DFT results

Sc3MgNi2Si4 (Cm) | r2SCAN meta-GGA | magnetic moment per atom: 0.03 μB per atom
Hg7O6Cl2 (#5) | r2SCAN+D4 | volume: 18.6 Å³ per atom